1. trigonal CdZn5SeTe5 (P3m1, no. 156): DFT (r2SCAN) lattice constant a 4.317 Å, lattice constant c 21.30 Å
2. PtTe (P63/mmc): DFT (r2SCAN) lattice constant a 4.241 Å, lattice constant c 5.617 Å; vs experiment: a = 4.138, c = 5.461 Å (NiAs type)
3. BaZrO3 (Imma), Bi substituting for Zr, 1 in 8: DFT (PBEsol) lattice constant a 5.931 Å, lattice constant b 8.379 Å, lattice constant c 5.953 Å, mean distance from the doped site to its 6 nearest neighbours 2.194 Å, change in volume per atom 1.478 %
4. rhombohedral TiPd4Al3 (R-3m, no. 166), Ge_{Al} (site 1 of 2), 1-in-12 replacement: DFT (r2SCAN) lattice constant a 4.357 Å, lattice constant c 21.46 Å, mean distance from the doped site to its 8 nearest neighbours 2.728 Å, change in volume per atom 0.701 %